Calculated properties

amorphous In-Ga-Zn oxide (In:Ga:Zn = 2:1:2), O atom (bonded to 1 In, 1 Ga and 2 Zn at 1.91 to 2.33 Å), defect-free, quenched sample 5
functional: LAK on r2SCAN geometries
remark: such values missed their lab check; a learned potential made the glass
oxygen-17 quadrupolar coupling C_Q: 1.81 MHz